| crystal | symmetry | theory | result |
|---|---|---|---|
| rhombohedral Cd2Sn2S3Se | R3m | HSE06 | volume per atom 23.1 Å3/atom |
| IrCuAl6 | P4/mmm | WC | near-Fermi-level density of states (DOS, window half-width ≈ 0.2 eV) 0.371 states/eV per atom |